First-principles data

Calculations on InSb [I-4m2] (on the lattice of GaSb) with r2SCAN yield a calculated VBM–CBM gap of 0.00 eV. Measurements on unstrained InSb (zincblende, F-43m) find a band gap of 0.17 eV (300 K).
With PBE, we obtain for C16 Al2Cu a density of states within about 0.2 eV of the Fermi energy of 0.346 states/eV per atom.
With PET-OMat-S (machine-learned potential), we obtain for hexagonal ReB2 (uniaxial [1-100] strain of +1%) a lowest q = 0 optical phonon frequency ν_opt (minus sign if imaginary) of 149.1 cm-1.
With r2SCAN, we obtain for ordered Hf0.5Zr0.25Ti0.25O2 [C222] (uniaxial [001] strain of +0.8%) an elastic strain energy of 0.354 meV/atom and a uniaxial stress (tension positive) of 1.123 GPa.
Calculations on ordered MgGe0.5Sn0.5O3 [Cc] (biaxially strained by +1.5% in the (100) plane) with PBE yield an atomic volume of 13.5 Å^3/atom.
With LDA, we obtain for SrPbTi2O6 [P4/mmm] (biaxially strained by -2% in the (001) plane) a reciprocal of the direction-averaged inverse hole effective mass of 0.717 m_0, an elastic strain energy of 13.23 meV/atom and an average in-plane stress (tensile positive) of -9.175 GPa.
Calculations on Sc2HfGeO7 [Cmc21] with PBE (remark: doubtful) yield an electron effective mass of 2.33 m_0.
With PET-MAD-S 1.6 (machine-learned potential), we obtain for ordered Nb0.5Ta0.5 [Cmmm] a Voigt–Reuss–Hill shear modulus of 22.64 GPa, a VRH Young's modulus of 63.81 GPa, a Poisson's ratio (Voigt–Reuss–Hill average) of 0.409, a polycrystalline longitudinal elastic wave velocity v_l of 3.441 km s⁻¹, a v_t (polycrystal) of 1.347 km s⁻¹ and a Debye temperature Θ_D from the average sound velocity of 172.8 K. Measurements on Nb0.5Ta0.5 (alloy, Im-3m) find a Debye temperature of 261 K.
Calculations on a two-dimensional crystal of P with PBE+D4 yield an average two-dimensional elastic modulus E_2D of 57.72 N/m.
Calculations on BaVSe3 [P63/mmc] (no spin) with revTPSS (remark: doubtful: it includes the strain energy of another functional's geometry) yield a ΔE with respect to the FM-initialized state of 133.9 meV per V atom.
With r2SCAN+rVV10, we obtain for mackinawite (FeS) a bulk modulus K of 58 GPa. Experiment gives FeS (phase not stated) a bulk modulus of 73 GPa.
Calculations on MgCoTi2O6 [R3] (+3.6% uniaxial strain along [1-100], other dimensions held) with PET-OMat-S (machine-learned potential) yield an elastic strain energy of 12.22 meV/atom and a uniaxial stress (tension positive) of 9.970 GPa.
Calculations on W3MoO12 [Pmm2] with PBEsol yield a lowest q = 0 optical phonon frequency ν_opt (minus sign if imaginary) of -215.4 cm-1.
Calculations on RbAuO2 [Cmcm] (biaxially strained by +2.4% in the (001) plane) with HSE06@PBE yield a calculated minimum direct band gap of 3.859 eV.
With PBEsol, we obtain for Cs4ZnCl6 [Im-3m] (+1.5% uniaxial strain along [001]) an atomic volume of 40.3 Å^3/atom.
With PBE+D3(BJ), we obtain for MoReS4 [Cm] (+1.2% uniaxial strain along [010]) a cell length a of 12.10 Å, a b-axis lattice constant of 3.156 Å, a unit-cell parameter c of 5.446 Å, a volumetric mass density of 6.630 g/cc, an avg. NN distance r_NN of 2.386 Å and a shortest S–neighbor distance in the first coordination shell of 2.367 Å.
Calculations on Mg2ZnO3 [Pmmm] with HSE06@PBE yield a calculated VBM–CBM gap of 4.31 eV.
Calculations on TaNb5N6 [P-62m] (-0.8% biaxial strain in the (0001) plane) with LDA yield a density of states within about 0.4 eV of the Fermi energy of 0.197 states/eV per atom, an elastic strain energy of 3.327 meV/atom and an average in-plane stress (tensile positive) of -6.232 GPa.
Calculations on BiMnSe3 [C2/m] with r2SCAN yield a calculated VBM–CBM gap of 0.00 eV.
With PBEsol, we obtain for Ti3Nb3SnSb [R3] an E_form of -0.34 eV atom⁻¹.
Calculations on WReS4 [P-6m2] with rev-vdW-DF2 yield a magnetic moment per atom of 0.06 μ_B/atom.
Calculations on BaSrHfTiO6 [F-43m] (-0.8% biaxial strain in the (001) plane) with PET-MAD-S 1.6 (machine-learned potential) yield an atomic volume of 13.1 Å^3/atom.
Calculations on NbMoN2 [Imm2] (biaxially strained by +1.5% in the (001) plane) with r2SCAN yield a maximum distance from Mo to its first-shell neighbors of 2.234 Å and a relative change in the (001) interplanar spacing of -0.889 %.
With r2SCAN, we obtain for ZnTiCTe [R3m] an E_form of 0.16 eV atom⁻¹.